Calculated properties

1. ZrTl2S3 (P21/m): r²SCAN+rVV10 mean Bader charge on thallium atoms 0.61 e, mean Bader charge on zirconium atoms 2.18 e, mean Bader charge on sulfur atoms -1.13 e
2. YCoSn3 (I4mm): r2SCAN reflectivity (450 nm) 50 %, reflectivity (550 nm) 56 %, reflectivity (633 nm) 57 %, reflectivity (650 nm) 57 %